Computed values

Compound, Space group, System, Theory, Remark, Result
hafnon (HfSiO4), -, "Al_Si defect, charge 0, spin 1/2, about Cs symmetry, nucleus: Si with 4 O at 1.62 to 1.63 Å, 3.29 Å from the atom with the most spin", hybrid DFT (HSE06), "a lower, rearranged state exists; the isotropic part lacks core polarization", ²⁹Si a_iso 1.57 MHz; b(²⁹Si) (A∥ = a + 2b) -0.33 MHz
bare W(110), -, "O atom (bonded to H and C, and to W of the surface) of intact adsorbed EtCOOH, coverage 0.88 per nm²", r2SCAN ΔSCF on r2SCAN+rVV10 geometries, "its lab check passed, but had no case like this", binding energy E_b of the oxygen 1s level with respect to the Fermi energy after calibration to one experimental line 533.30 eV
reaction Mo((CH3)3CN)* → Mo(CH3C(CH2)(CH3)N)* + H* on Mo(321), -, -, rev-vdW-DF2, -, "C-H separation at the saddle point for the dissociating bond 1.58 Å; imaginary frequency of the transition state (magnitude, rigid slab) 1063 cm-1; q_Bader(ads) at the TS -0.94 e; ZPE correction to E_a,fwd -0.17 eV"
anatase TiO2 supercell of 8 formula units with 1 La and 1 Sb substituting for Ti, -, "lowest in energy of the arrangements tried, cell shape and volume relaxed, space group P1, parent anatase cell axes with a ≤ b", r2SCAN+rVV10, "this method missed its lab check; the cell is polar, so this may be a frozen ferroelectric's response", ω_soft (E ∥ a) 253 cm-1; wavenumber of the soft transverse optical phonon polarised along b 37 cm-1; soft TO mode frequency for E ∥ c 242 cm-1; proportion of the ionic dielectric response along a arising from the soft phonon 0.13; relative weight of the soft mode in the phonon part of the permittivity (E ∥ b) 0.39; soft-mode share of the c-axis lattice permittivity 0.10
uncharged 180° domain wall in a CuInP2S6-type monolayer of CuInP2S6, -, "at +2% biaxial strain, started between two rows of mobile ions, two walls per 4 cells", DFT (LDA), "not checked against measurements; the wall may be at a saddle, and functionals differ widely", domain-wall energy per unit length (negative when stripes are favoured) -7.88 meV/Å; wall width (from the steepest gradient between rows) 5.3 Å; polar displacement ratio u_max/u_0 (peak between walls over uniform layer) 1.02
amorphous ternary oxide containing indium and gallium in a mole ratio of 1 to 1, -, "11 non-hydroxyl O atoms (those within 4 Å of the defect) at interstitial H (charge -1; as a hydroxyl; nearest metals Ga at 2.4 Å, In at 2.6 Å, Ga at 2.9 Å, Ga at 3.0 Å and Ga at 3.1 Å)", DFT (r2SCAN), "not checked against measurements; a learned potential made the glass; metals trap two of the electrons, and in HSE06 such forms are almost never as stable as charge +1; includes a lasting rearrangement of the glass; without the cell's charged background, about 0.2 eV higher per unit of positive charge", mean initial-state chemical shift in O 1s binding energy with respect to the same sites in the defect-free host -0.07 eV
Al2La, Fd-3m, "La_i defect, after kicking one aluminum atom out of its site", PBEsol + defect scattering theory, "not checked against measurements; less reliable, as a host atom has left its site", residual resistivity per atomic percent in the dilute limit 75.8 μΩ cm per at.%
"TiN (100) surface, bare before adsorption, with 11.2 × 10¹⁴ H atoms/cm² adsorbed", -, 0.71 nm² surface cell, r2SCAN+rVV10, "a rebuilt layer, which a real surface needn't reach; from a provisional projection", "mean ICOHP per H-N bond, added H with 1 N neighbors -8.92 eV; mean hydrogen–nitrogen bond order (ICOBI) for added hydrogen bound to 1 N 0.86"
ordered In0.75Al0.25As, P-43m, "Co_Al defect, alloy with an ordered atomic arrangement", hybrid DFT (HSE06), this charge state isn't settled, nearest-neighbor Co-As distance (charge state -1) 2.44 Å; displacement of Co from the lattice site in charge state -1 0.00 Å
aqueous-phase hydrolysis of the Ge-O linkage by H3O⁺ in the GeH2(SiH3)-OH cluster representing SiGe, -, "with 3 extra explicit water molecules and 1 M etchant, via an associative route", r2SCAN-D4/SMD//B3LYP-D4, this method missed its lab check, Gibbs free energy barrier at 25 °C (largest rise from the reactants or any preceding minimum) 31.7 kJ mol⁻¹; log10 of the Eyring rate constant per bond (s⁻¹) at 25 °C and 1 M etchant 7.2
product adduct in the gas-phase ligand-exchange reaction of Al(CH3)2Cl with AlH3 to give AlH(CH3)Cl and AlH2(CH3), -, calculated as a singlet, ωB97X-D3(BJ), -, S − S(separated reactants) at 298 K and 1 bar -154.7 J/(mol K); interatomic distance of the additional Al···Al contact between the reactants 2.58 Å; aluminum–aluminum Mayer bond order for the additional bond joining the two reactants 0.34; length of the additional Al-H bond between the two reactants 1.72 Å; Al–H Mayer BO (additional inter-reactant bond) 0.48; overall charge on the first reactant's atoms by Hirshfeld (stockholder) partitioning -0.07 e
an isolated pair of neutral Tc and W atoms, -, "lowest electronic state found, relative to the separate atoms", scalar-relativistic MP2, "not checked against measurements; lacks spin-orbit coupling, which matters here; less sure, as one determinant describes the pair poorly; far from CCSD(T), as second order isn't enough", potential energy of interaction with the atoms 1.8 Å apart -7.078 eV
aqueous Si–N bond cleavage in Si(NH2)(OH)2-N(SiH3)2 (Si3N4 cluster model) by H2O with the assistance of H3PO4, -, "with 3 extra explicit water molecules and 1 M etchant, via an associative route", LC-ωPBE-D3(BJ)/SMD//B3LYP-D4, this method missed its lab check, "free energy of the pre-reaction complex with respect to the isolated reactants at 25 °C -9.8 kJ mol⁻¹; G_rel of the 1st TS (forming Si–O bond, 25 °C, zero at separated reactants) 15.9 kJ mol⁻¹; ΔG for forming the first intermediate, an adduct, from the separate reactants at 25 °C 1.3 kJ mol⁻¹; ΔG(IM2) relative to isolated reactants (adduct, T = 25 °C) 0.7 kJ mol⁻¹; relative Gibbs energy of the third transition state (hydrogen transfer, 25 °C, separated reactants = 0) 1.7 kJ mol⁻¹; G_rel of the 3rd intermediate (adduct, T = 25 °C, zero at isolated reactants) -12.9 kJ mol⁻¹"
amorphous oxide with a metal composition of In:Ga:Zn = 4:1:1, -, "In atom (bonded to 6 O; to 5 O without the defect; 3.32 Å from the defect) at an O vacancy (charge +2; the missing O was bonded to 3 In and 1 Zn; nearest metals In at 2.4 Å, In at 2.6 Å, Zn at 2.6 Å, In at 2.7 Å and In at 3.3 Å)", LAK on r2SCAN geometries, "such values missed their lab check, which had only other elements; a learned potential made the glass", quadrupole coupling constant C_Q of ¹¹⁵In 222 MHz
"bare ruthenium(0001) versus amorphous SiO2, OH coverage 4.1 nm⁻²", -, "initial uptake of (1-ethyl-1,4-cyclohexadiene)(ethylbenzene)ruthenium after the inhibitor 3-hexyne (100 Pa; a full layer wherever it stays), p_precursor = 10 Pa", transition-state theory on r2SCAN+rVV10 (no better than guessing on published processes), "this method missed its lab check on sticking probabilities; first steps on ideal surfaces, not a film's selectivity; one patch of a glass that a learned potential made; the limits are for a further step that takes 1 s or no time; the reference surface relaxed to a lower form; the slab has a lower form; this approach missed its lab check on selectivity; uptake on Ru(0001) is rough; uptake on SiO2 is rough", lower bound on log10(r_uptake on Ru(0001) / r_uptake on SiO2) at 150 °C -90.1; lower bound on log10(r_uptake on Ru(0001) / r_uptake on SiO2) at 250 °C -73.5; lower bound on log10(r_uptake on Ru(0001) / r_uptake on SiO2) at 350 °C -61.6; upper end of the range of log10(rate on Ru(0001) / rate on SiO2) for uptake at 150 °C -85.8; upper end of the range of log10(rate on Ru(0001) / rate on SiO2) for uptake at 250 °C -66.3; upper end of the range of log10(rate on Ru(0001) / rate on SiO2) for uptake at 350 °C -54.0
extra Sn atom in fluorosilicate glass (SiOF) with 7% F, -, midgap Fermi level, DFT (r2SCAN), not checked against measurements; the glass is a bond-switching model, q of the most stable charge state 1 e